DFT results

RPBE//rev-vdW-DF2 gives CH3CHCH2 on Mo(321) (remark: the same calculation in rev-vdW-DF2 missed its lab check on binding energies) a harmonic free energy of adsorption at 10 Pa (200 °C) of 0.40 eV, a harmonic free energy of adsorption at 10 Pa (300 °C) of 0.67 eV and a harmonic free energy of adsorption at 10 Pa (400 °C) of 0.93 eV.